First-principles data

Calculations on TiTa3Ir4 (P4/mmm) with DFT-r2SCAN yield a mean Bader charge (Ti) of 1.55 e, a mean Bader charge (Ta) of 1.30 e and a mean Bader charge (Ir) of -1.36 e. With DFT-r2SCAN, we obtain for Sr3Si8P14 (P21/c) a mean Bader charge (Sr) of 1.50 e, a mean Bader charge (Si) of 1.80 e and a mean Bader charge (P) of -1.35 e. With DFT-r2SCAN, we obtain for V12PdSn3 (Pmmm) a mean Bader charge (V) of 0.46 e, a mean Bader charge (Pd) of -1.77 e and a mean Bader charge (Sn) of -1.25 e. With DFT-r2SCAN, we obtain for BaCaAgZn (F-43m) a mean Bader charge (Ba) of 1.04 e, a mean Bader charge (Ca) of 1.30 e, a mean Bader charge (Ag) of -1.28 e and a mean Bader charge (Zn) of -1.06 e.